Simulation summary

Calculations on cubic MoCr2Co2Be18 (Fd-3m) (non-spin-polarized) with r2SCAN meta-GGA yield a density of 3.87 g/cm³, a cohesive energy of 3.97 eV/atom and a states at Fermi level of 0.722 per eV per atom.
Calculations on red bronze KMo3O9 (C2/m) with r2SCAN+rVV10 yield a density of 4.55 g/cm³ and a cohesive energy of 5.62 eV/atom.
With r2SCAN+rVV10, we obtain for KCuTe (P63/mmc) a density of 4.56 g/cm³, an energy above competing phases of 2 meV/atom and a cohesive energy of 3.21 eV/atom.
Calculations on tetragonal Be4BP (I4_1/amd) with r2SCAN meta-GGA yield a density of 2.24 g/cm³, an energy above competing phases of 38 meV/atom, a cohesive energy of 4.27 eV/atom and a states at Fermi level of 0.01 per eV per atom.